Calculated properties

Within r²SCAN-D4/SMD//B3LYP-D4, the acetic acid-aided breaking of the Si-N bond in Si(NHSiH₃)₂(OH)-NHSiH₃, a cluster representing silicon nitride, by water in aqueous solution (3 further explicit waters, etchant at 1 mol/L, an alternative to the lowest path found, associative path) (remark: this method missed its lab check; ωB97M-V's Si-N barriers are far below those from measured etch rates) is found to have a ΔG‡(25 °C, largest rise from reactants or any earlier minimum) of 58.4 kJ mol⁻¹. the step in which adsorbed Al(CH₃)₃Cl and adsorbed NiCl react to give adsorbed Al(CH₃)₂Cl and adsorbed Ni(CH₃)Cl on Al-terminated Ni₂Al₃(10-11) was studied in optB88-vdW//rev-vdW-DF2 (remark: this method puts whole depositions too far uphill), where its reaction energy with each species adsorbed separately equals -0.42 eV.